Computed values

hydroxylated monoclinic HfO$_2$($\bar{1}$11) with terminal and bridging OH densities of 2.3 and 2.3 nm⁻² respectively, band of the antisymmetric Hf-O stretch of O bonded to three Hf and Ru (one mode per cell) at the reacting site after the step O-H* + Ru(EtCp)(dmpd) → O-Ru(EtCp)* + Hdmpd (dmpd = 2,4-dimethylpentadienyl), 1.3 nm² per periodic cell / rev-vdW-DF2 (remark: not checked against measurements; the product may have lower forms; less sure, as it couples to atoms that were held) / infrared intensity I$_⊥$ (per cell, field perpendicular to the surface plane) 5.5 km/mol